Computed values

- hcp lanthanum (P6$_3$/mmc, no. 194): DFT (r2SCAN) (remark: metallic, and in good metals electrons carry most of the heat) B/G 3.43, longitudinal sound velocity v$_L$ 2.33 km s⁻¹, shear sound velocity 1.07 km s⁻¹, average elastic wave velocity v$_m$ 1.20 km s⁻¹, Θ$_D$ 107 K, minimum lattice thermal conductivity κ$_{min}$ 0.22 W/mK; vs observed: La (double hcp (α), P63/mmc): Debye temperature 142 K (0 K); La (hexagonal, P63/mmc): longitudinal speed of sound 2770 m/s (293 K); La (α, P63/mmc): transverse speed of sound 1540 m/s
- monoclinic C$_{10}$H$_{12}$CuN$_8$S$_2$ (P2$_1$/c, no. 14): r2SCAN+rVV10 B/G 2.37, longitudinal sound velocity v$_L$ 3.81 km s⁻¹, shear sound velocity 1.98 km s⁻¹, average elastic wave velocity v$_m$ 2.21 km s⁻¹, Θ$_D$ 300 K, minimum lattice thermal conductivity κ$_{min}$ 0.90 W/mK
- cubic InAgRhSc (F-43m, no. 216): DFT (r2SCAN) (remark: metallic, and in good metals electrons carry most of the heat) B/G 3.36, longitudinal sound velocity v$_L$ 4.50 km s⁻¹, shear sound velocity 2.08 km s⁻¹, average elastic wave velocity v$_m$ 2.34 km s⁻¹, Θ$_D$ 267 K, minimum lattice thermal conductivity κ$_{min}$ 0.71 W/mK
- monoclinic Ti$_6$C$_2$ON$_3$ (C2/m, no. 12): DFT (r2SCAN) (remark: metallic, and in good metals electrons carry most of the heat) B/G 1.38, longitudinal sound velocity v$_L$ 10.0 km s⁻¹, shear sound velocity 6.07 km s⁻¹, average elastic wave velocity v$_m$ 6.70 km s⁻¹, Θ$_D$ 934 K, minimum lattice thermal conductivity κ$_{min}$ 2.7 W/mK
- tetragonal AgPt$_6$W (P4/mmm, no. 123): DFT (r2SCAN) (remark: metallic, and in good metals electrons carry most of the heat) B/G 2.88, longitudinal sound velocity v$_L$ 4.32 km s⁻¹, shear sound velocity 2.10 km s⁻¹, average elastic wave velocity v$_m$ 2.36 km s⁻¹, Θ$_D$ 283 K, minimum lattice thermal conductivity κ$_{min}$ 0.77 W/mK
- orthorhombic NiErGe$_2$ (Cmcm, no. 63): DFT (r2SCAN) (remark: metallic, and in good metals electrons carry most of the heat) B/G 2.71, longitudinal sound velocity v$_L$ 4.34 km s⁻¹, shear sound velocity 2.16 km s⁻¹, average elastic wave velocity v$_m$ 2.42 km s⁻¹, Θ$_D$ 280 K, minimum lattice thermal conductivity κ$_{min}$ 0.72 W/mK
- monoclinic ReO$_3$F (perrhenyl fluoride) (P2/c, no. 13): r2SCAN+rVV10 B/G 1.64, longitudinal sound velocity v$_L$ 2.48 km s⁻¹, shear sound velocity 1.44 km s⁻¹, average elastic wave velocity v$_m$ 1.60 km s⁻¹, Θ$_D$ 200 K, minimum lattice thermal conductivity κ$_{min}$ 0.53 W/mK
- cubic ZnLa$_3$O (Pm-3m, no. 221): r2SCAN+rVV10 (remark: metallic, and in good metals electrons carry most of the heat) B/G 1.91, longitudinal sound velocity v$_L$ 4.22 km s⁻¹, shear sound velocity 2.34 km s⁻¹, average elastic wave velocity v$_m$ 2.61 km s⁻¹, Θ$_D$ 266 K, minimum lattice thermal conductivity κ$_{min}$ 0.58 W/mK
- tetragonal AuPt$_3$Ni$_2$ (P4/mmm, no. 123): DFT (r2SCAN) (remark: metallic, and in good metals electrons carry most of the heat) B/G 3.27, longitudinal sound velocity v$_L$ 4.20 km s⁻¹, shear sound velocity 1.96 km s⁻¹, average elastic wave velocity v$_m$ 2.21 km s⁻¹, Θ$_D$ 271 K, minimum lattice thermal conductivity κ$_{min}$ 0.77 W/mK
- triclinic LiNa$_3$TeO$_5$ (P-1, no. 2): DFT (r2SCAN) B/G 1.50, longitudinal sound velocity v$_L$ 5.52 km s⁻¹, shear sound velocity 3.28 km s⁻¹, average elastic wave velocity v$_m$ 3.63 km s⁻¹, Θ$_D$ 476 K, minimum lattice thermal conductivity κ$_{min}$ 1.3 W/mK
- tetragonal Ga$_4$Au$_3$PdLa$_2$ (P-4m2, no. 115): DFT (r2SCAN) (remark: metallic, and in good metals electrons carry most of the heat) B/G 3.31, longitudinal sound velocity v$_L$ 3.77 km s⁻¹, shear sound velocity 1.75 km s⁻¹, average elastic wave velocity v$_m$ 1.97 km s⁻¹, Θ$_D$ 214 K, minimum lattice thermal conductivity κ$_{min}$ 0.54 W/mK
- tetragonal Al$_3$BaGe (I4mm, no. 107): DFT (r2SCAN) (remark: metallic, and in good metals electrons carry most of the heat) B/G 1.80, longitudinal sound velocity v$_L$ 4.76 km s⁻¹, shear sound velocity 2.69 km s⁻¹, average elastic wave velocity v$_m$ 2.99 km s⁻¹, Θ$_D$ 313 K, minimum lattice thermal conductivity κ$_{min}$ 0.70 W/mK